HSE gives the strontium aluminum nitride SrAlN [P4/nmm, No. 129] a density of states within about 0.2 eV of the Fermi energy of 0.152 states/eV per atom. r²SCAN gives the Sc-Cu-In compound ScCu4In [F-43m, No. 216] (+1.6% uniaxial strain along [001]) a density of states within about 0.2 eV of the Fermi energy of 0.098 states/eV per atom, a strain energy of 1.648 meV per atom and an applied uniaxial stress (σ > 0 for tension) of 2.294 GPa. TPSS predicts that Ga4AlPSb4 [R3m] has a density of states within about 0.2 eV of the Fermi energy of 0.035 states/eV per atom. r²SCAN gives the Ta-Mo-Au-Pt compound TaMoAuPt [Pmmm, No. 47] (on the lattice of TaMoRhPt) a density of states within about 0.2 eV of the Fermi energy of 0.910 states/eV per atom and an average band velocity magnitude at E_F of 3.661 10⁵ m/s. SCAN+rVV10 gives the barium cadmium antimonide BaCd2Sb [P4mm, No. 99] a density of states within about 0.2 eV of the Fermi energy of 0.470 states/eV per atom and an average band velocity magnitude at E_F of 4.562 10⁵ m/s. HSE gives the magnesium palladium hydride Mg2PdH4 [I4/mmm, No. 139] a density of states within about 0.2 eV of the Fermi energy of 0.083 states/eV per atom, a shear modulus (VRH average) of 36.03 GPa, a Hill-averaged Young's modulus of 92.66 GPa, an elastic tensor component C11 of 111.4 GPa, an elastic tensor component C12 of 76.82 GPa and an elastic tensor component C13 of 23.75 GPa. rev-vdW-DF2 predicts that TiMo5RuAg [Pmm2] has a density of states within about 0.2 eV of the Fermi energy of 0.945 states/eV per atom. WC predicts that the Nb-Cu compound NbCu5 [F-43m, No. 216] (at 6 GPa) has a density of states within about 0.2 eV of the Fermi energy of 0.471 states/eV per atom. optB86b-vdW predicts that the titanium molybdenum aluminum carbide TiMo4AlC2 [P-6m2, No. 187] has a density of states within about 0.2 eV of the Fermi energy of 0.640 states/eV per atom. r²SCAN gives the Ti-W-Al compound Ti2WAl3 [R-3m, No. 166] a density of states within about 0.2 eV of the Fermi energy of 0.657 states/eV per atom, a directionally averaged bare plasma frequency of 3.660 eV, an unscreened plasma energy in the basal plane of 3.028 eV, a Drude ħω_p (c-axis component) of 4.676 eV, a direction-averaged ρλ of 13.43 10⁻¹⁶ Ω m² and a ρλ figure of merit for basal-plane transport of 17.86 10⁻¹⁶ Ω m². MS2 gives the Mg-Pt-Cu-Tl compound MgPtCuTl [F-43m, No. 216] a density of states within about 0.2 eV of the Fermi energy of 0.305 states/eV per atom and an average band velocity magnitude at E_F of 11.04 10⁵ m/s. r2SCAN+D3(BJ) predicts that the zirconium tantalum carbide ZrTa2C2 [Immm, No. 71] has a density of states within about 0.2 eV of the Fermi energy of 0.302 states/eV per atom. GGA-PBEsol gives the cesium vanadium arsenide CsVAs2 [Fd-3m, No. 227] a density of states within about 0.2 eV of the Fermi energy of 0.566 states/eV per atom, a shear modulus (VRH average) of 1.31 GPa, a Hill-averaged Young's modulus of 3.88 GPa, an elastic tensor component C11 of 42.08 GPa, an elastic tensor component C12 of 41.66 GPa and an elastic tensor component C44 of 3.42 GPa. DFT-LDA predicts that Al4N3P [Pmm2] has a density of states within about 0.2 eV of the Fermi energy of 0.092 states/eV per atom. r²SCAN predicts that the Ru-Ag-Cu compound Ru3AgCu2 [P4/mmm, No. 123] has a density of states within about 0.2 eV of the Fermi energy of 1.330 states/eV per atom, a directionally averaged bare plasma frequency of 6.777 eV, an unscreened plasma energy in the basal plane of 7.858 eV, a direction-averaged ρλ of 5.201 10⁻¹⁶ Ω m², a ρλ figure of merit for basal-plane transport of 3.919 10⁻¹⁶ Ω m² and a c-axis resistivity–mean free path product of 15.05 10⁻¹⁶ Ω m². r2SCAN+D3(BJ)-ATM gives Ga2NSb [Pmc21] (at 8 GPa) a density of states within about 0.2 eV of the Fermi energy of 0.162 states/eV per atom. N12 gives the Zr-Pt-Ni compound ZrPtNi4 [F-43m, No. 216] a density of states within about 0.2 eV of the Fermi energy of 0.998 states/eV per atom, a shear modulus (VRH average) of 87.31 GPa, a Hill-averaged Young's modulus of 230.2 GPa, an elastic tensor component C11 of 320.5 GPa, an elastic tensor component C12 of 156.5 GPa and an elastic tensor component C44 of 91.04 GPa. HSE gives the nickel cadmium antimonide Ni4CdSb [C2/m, No. 12] (remark: doubtful) a density of states within about 0.2 eV of the Fermi energy of 0.434 states/eV per atom. SOGGA11 predicts that the Mo-Cu-Al compound Mo2CuAl [P4/mmm, No. 123] (on the lattice of Ti2CuAl) has a density of states within about 0.2 eV of the Fermi energy of 0.597 states/eV per atom and an average band velocity magnitude at E_F of 4.486 10⁵ m/s. r2SCAN+D3(BJ)-ATM predicts that Ta2Se5 [Cmmm] has a density of states within about 0.2 eV of the Fermi energy of 0.556 states/eV per atom. GGA-PBEsol predicts that the La-Zn-Ga-Al compound LaZn2GaAl [Imm2, No. 44] has a density of states within about 0.2 eV of the Fermi energy of 0.288 states/eV per atom, a shear modulus (VRH average) of 51.67 GPa, a Hill-averaged Young's modulus of 128.2 GPa, a directionally averaged bare plasma frequency of 4.393 eV, a direction-averaged ρλ of 18.08 10⁻¹⁶ Ω m² and a Poisson's ratio ν_H in the Hill approximation of 0.241. mBEEF gives the calcium scandium sulfide CaScS2 [P63/mmc, No. 194] (on the lattice of CaYS2) a density of states within about 0.2 eV of the Fermi energy of 0.528 states/eV per atom. mBEEF predicts that Li2Ni3Si [R-3m] has a density of states within about 0.2 eV of the Fermi energy of 0.414 states/eV per atom. GGA-PBEsol predicts that the zirconium zinc nitride Zr2ZnN [Cmcm, No. 63] has a density of states within about 0.2 eV of the Fermi energy of 0.494 states/eV per atom, a shear modulus (VRH average) of 86.54 GPa, a Hill-averaged Young's modulus of 218.3 GPa, a Poisson's ratio ν_H in the Hill approximation of 0.262, an isotropic aggregate V_P of 6.124 km/s and a speed of sound (shear waves, polycrystal) of 3.480 km/s.